First-principles data

CuHg2BSe4 in I-4 / HSE06 with spin-orbit coupling where it matters, at 300 K / density-of-states mass of the holes in HSE06: 0.45 mₑ
CdGaSbTe in Pmn21, carriers: holes / HSE06 with spin-orbit coupling where it matters, at 300 K / density-of-states mass of the holes in HSE06: 0.30 mₑ
CuPt-ordered Ga0.5Al0.5As / HSE06 with spin-orbit coupling where it matters, at 300 K / density-of-states mass of the holes in HSE06: 0.59 mₑ
Cd2P3Cl in C2/c / HSE06 with spin-orbit coupling where it matters, at 300 K / density-of-states mass of the holes in HSE06: 0.86 mₑ
ordered In0.875Al0.125As in F-43m / HSE06 with spin-orbit coupling where it matters, at 300 K / density-of-states mass of the holes in HSE06: 0.74 mₑ
AgCu3Ga4Te8 in P1 / HSE06 with spin-orbit coupling where it matters, at 300 K / density-of-states mass of the holes in HSE06: 0.44 mₑ
GaAl2P3 in Cc / HSE06 with spin-orbit coupling where it matters, at 300 K / density-of-states mass of the holes in HSE06: 1.25 mₑ
K2TaNiSe4 in C2/c, carriers: holes / HSE06 with spin-orbit coupling where it matters, at 300 K (remark: without spin-orbit coupling) / density-of-states mass of the holes in HSE06: 5.12 mₑ
CuZn2AlSe4 in I-42m / HSE06 with spin-orbit coupling where it matters, at 300 K / density-of-states mass of the holes in HSE06: 0.75 mₑ
CaHf4N6 in Cmcm / HSE06 with spin-orbit coupling where it matters, at 300 K / density-of-states mass of the holes in HSE06: 2.82 mₑ
Ag2BeSnS4 in I-4 / HSE06 with spin-orbit coupling where it matters, at 300 K / density-of-states mass of the holes in HSE06: 1.98 mₑ
MgSb2Te4 in R-3m / HSE06 with spin-orbit coupling where it matters, at 300 K / density-of-states mass of the holes in HSE06: 0.29 mₑ
Hg2BeTe3 in Cmc21 / HSE06 with spin-orbit coupling where it matters, at 300 K / density-of-states mass of the holes in HSE06: 0.33 mₑ
Ag2HgSnSeS3 in Cm / HSE06 with spin-orbit coupling where it matters, at 300 K / density-of-states mass of the holes in HSE06: 1.02 mₑ
CuZn2InSe4 in I-42m / HSE06 with spin-orbit coupling where it matters, at 300 K / density-of-states mass of the holes in HSE06: 0.66 mₑ
α-BaZn2As2 in Pnma / HSE06 with spin-orbit coupling where it matters, at 300 K / density-of-states mass of the holes in HSE06: 0.36 mₑ
Cu2GeTe2Se in Cmc21 / HSE06 with spin-orbit coupling where it matters, at 300 K / density-of-states mass of the holes in HSE06: 0.60 mₑ
TlTaSe3 in Pnma / HSE06 with spin-orbit coupling where it matters, at 300 K / density-of-states mass of the holes in HSE06: 2.40 mₑ
ZnGaPS in Pmm2 / HSE06 with spin-orbit coupling where it matters, at 300 K / density-of-states mass of the holes in HSE06: 0.96 mₑ
Ag2HgSnTe2Se2 in C2 / HSE06 with spin-orbit coupling where it matters, at 300 K / density-of-states mass of the holes in HSE06: 0.55 mₑ
Cd3BeSe4 in P-43m / HSE06 with spin-orbit coupling where it matters, at 300 K / density-of-states mass of the holes in HSE06: 1.92 mₑ
CuHgInTe3 in Cm / HSE06 with spin-orbit coupling where it matters, at 300 K / density-of-states mass of the holes in HSE06: 0.36 mₑ
LaYTe3 in Pnma, carriers: holes / HSE06 with spin-orbit coupling where it matters, at 300 K / density-of-states mass of the holes in HSE06: 0.64 mₑ
Cu2CdSnTe3Se in Cm / HSE06 with spin-orbit coupling where it matters, at 300 K / density-of-states mass of the holes in HSE06: 0.44 mₑ